Simulation summary

* m-Hf0.5Zr0.5O2 (110) slab in vacuum (P21/c, 8 cation layers), alternating Hf and Zr planes, 1 H2O adsorbed per 38 Å² cell on each surface: r2SCAN+rVV10 (remark: not checked against measurements) in-plane surface stress τ in the direction of the 5.27 Å cell vector (positive in tension) -1.98 N/m, surface stress in the in-plane direction orthogonal to the 5.27 Å edge of the surface cell (positive values tensile) 0.40 N/m, magnitude of the surface shear stress along the 5.27 Å cell edge 0.22 N/m